First-principles data

amorphous indium-gallium oxide (1:1 In:Ga), In atom (bonded to 5 O; 3.29 Å from the defect) at interstitial H (charge +1; as a hydroxyl; nearest metals Ga at 2.4 Å, In at 2.7 Å, Ga at 2.8 Å, In at 2.9 Å and In at 3.1 Å) / LAK on r2SCAN geometries (remark: such values missed their lab check, which had only other elements; a learned potential made the glass; includes a lasting rearrangement of the glass) / C_Q (e²qQ/h) of ¹¹⁵In 159 MHz
amorphous multicomponent oxide with In, Ga and Zn cations in a mole ratio of 1:2:1, In atom (bonded to 5 O; 3.42 Å from the defect) at an O vacancy (charge 0; the missing O was bonded to 1 In and 2 Ga; nearest metals In at 1.6 Å, Ga at 1.7 Å, Ga at 2.9 Å, In at 3.1 Å and Zn at 3.4 Å) / LAK on r2SCAN geometries (remark: such values missed their lab check, which had only other elements; a learned potential made the glass; includes a lasting rearrangement of the glass) / C_Q (e²qQ/h) of ¹¹⁵In 197 MHz
InGaZnO4 (amorphous, quench rate = 270 K/ps), In atom (bonded to 6 O; 3.94 Å from the defect) at an O vacancy (charge +2; the missing O was bonded to 2 Ga and 1 Zn; nearest metals Ga at 2.1 Å, Ga at 2.7 Å, Zn at 2.7 Å, Ga at 3.4 Å and Zn at 3.9 Å) / HSE06 on r2SCAN geometries (remark: such values missed their lab check, which had only other elements; a learned potential made the glass) / C_Q (e²qQ/h) of ¹¹⁵In 256 MHz
amorphous indium-zinc oxide (1:2 In:Zn), In atom (bonded to 6 O; 3.98 Å from the defect) at an O vacancy holding two H (charge 0; as two H on metals; the missing O was bonded to 2 In and 2 Zn; nearest metals Zn at 1.9 Å, In at 2.1 Å, In at 2.2 Å, Zn at 3.0 Å and Zn at 3.3 Å) / HSE06 on r2SCAN geometries (remark: such values missed their lab check, which had only other elements; a learned potential made the glass) / C_Q (e²qQ/h) of ¹¹⁵In -59 MHz
amorphous multicomponent oxide with In, Ga and Zn cations in a mole ratio of 10:1:1, In atom (bonded to 6 O at 2.08 to 2.46 Å), pristine, quenched model 1 / LAK on r2SCAN geometries (remark: such values missed their lab check, which had only other elements; a learned potential made the glass; the sign means little, as η is near 1) / C_Q (e²qQ/h) of ¹¹⁵In -196 MHz
amorphous multicomponent oxide with In, Ga and Zn cations in a mole ratio of 4:2:3, In atom (bonded to 6 O; 2.90 Å from the defect) at interstitial H (charge -1; as a hydroxyl; nearest metals Ga at 2.4 Å, Zn at 2.6 Å, Zn at 2.8 Å, In at 2.9 Å and Ga at 3.0 Å) / HSE06 on r2SCAN geometries (remark: such values missed their lab check, which had only other elements; a learned potential made the glass; metals trap two of the electrons, and in HSE06 such forms are almost never as stable as charge +1) / C_Q (e²qQ/h) of ¹¹⁵In -169 MHz
amorphous multicomponent oxide with In, Ga and Zn cations in a mole ratio of 2:1:2, In atom (bonded to 6 O at 2.07 to 2.56 Å), pristine, quenched model 1 / HSE06 on r2SCAN geometries (remark: such values missed their lab check, which had only other elements; a learned potential made the glass) / C_Q (e²qQ/h) of ¹¹⁵In -240 MHz
amorphous In-Ga-Zn oxide (In:Ga:Zn = 3:1:1), In atom (bonded to 6 O at 2.07 to 2.28 Å), defect-free, quenched sample 2 / LAK on r2SCAN geometries (remark: such values missed their lab check, which had only other elements; a learned potential made the glass) / C_Q (e²qQ/h) of ¹¹⁵In -208 MHz
amorphous multicomponent oxide with In, Ga and Zn cations in a mole ratio of 5:1:6, In atom (bonded to 5 O; 3.61 Å from the defect) at an O vacancy holding two H (charge 0; as two H on metals; the missing O was bonded to 1 In and 3 Zn; nearest metals Zn at 1.9 Å, Zn at 1.9 Å, In at 2.1 Å, Zn at 2.2 Å and In at 3.6 Å) / HSE06 on r2SCAN geometries (remark: such values missed their lab check, which had only other elements; a learned potential made the glass) / C_Q (e²qQ/h) of ¹¹⁵In -208 MHz
amorphous indium-zinc oxide (1:1 In:Zn), In atom (bonded to 6 O at 2.09 to 2.31 Å), pristine, quenched model 3 / r2SCAN with semicore states (remark: such values missed their lab check, which had only other elements; a learned potential made the glass) / C_Q (e²qQ/h) of ¹¹⁵In 226 MHz
amorphous indium-zinc oxide (2:1 In:Zn), In atom (bonded to 6 O; 3.87 Å from the defect) at an O vacancy holding one H (charge -1; as H on metal; the missing O was bonded to 3 In and 1 Zn; nearest metals Zn at 1.8 Å, In at 1.8 Å, In at 2.2 Å, Zn at 2.9 Å and In at 3.2 Å) / HSE06 on r2SCAN geometries (remark: such values missed their lab check, which had only other elements; a learned potential made the glass; it may ionize in a larger cell; metals trap two of the electrons, and in HSE06 such forms are almost never as stable as charge +1) / C_Q (e²qQ/h) of ¹¹⁵In 241 MHz
amorphous multicomponent oxide with In, Ga and Zn cations in a mole ratio of 3:1:2, In atom (bonded to 6 O at 2.06 to 2.33 Å), pristine, quenched model 1 / LAK on r2SCAN geometries (remark: such values missed their lab check, which had only other elements; a learned potential made the glass) / C_Q (e²qQ/h) of ¹¹⁵In 191 MHz
amorphous indium-gallium oxide (1:2 In:Ga), In atom (bonded to 5 O and 1 H; to 5 O without the defect; 2.10 Å from the defect) at an O vacancy holding one H (charge -1; as H on metal; the missing O was bonded to 4 In; nearest metals In at 2.0 Å, In at 2.1 Å, In at 2.2 Å, In at 2.8 Å and Ga at 3.3 Å) / HSE06 on r2SCAN geometries (remark: such values missed their lab check, which had only other elements; a learned potential made the glass; metals trap two of the electrons, and in HSE06 such forms are almost never as stable as charge +1) / C_Q (e²qQ/h) of ¹¹⁵In -117 MHz
amorphous multicomponent oxide with In, Ga and Zn cations in a mole ratio of 4:1:1, In atom (bonded to 5 O at 2.09 to 2.20 Å), pristine, quenched model 4 / LAK on r2SCAN geometries (remark: such values missed their lab check, which had only other elements; a learned potential made the glass) / C_Q (e²qQ/h) of ¹¹⁵In 307 MHz
amorphous In-Ga-Zn oxide (In:Ga:Zn = 2:2:1), In atom (bonded to 5 O at 2.12 to 2.18 Å), defect-free, quenched sample 1 / LAK on r2SCAN geometries (remark: such values missed their lab check, which had only other elements; a learned potential made the glass) / C_Q (e²qQ/h) of ¹¹⁵In 292 MHz
amorphous form of In2O3, In atom (bonded to 5 O; 3.94 Å from the defect) at interstitial H (charge -1; as H on metal; nearest metals In at 1.8 Å, In at 2.0 Å, In at 2.5 Å, In at 3.3 Å and In at 3.7 Å) / HSE06 on r2SCAN geometries (remark: such values missed their lab check, which had only other elements; a learned potential made the glass; usually not the lowest form at this charge; the sign means little, as η is near 1) / C_Q (e²qQ/h) of ¹¹⁵In 180 MHz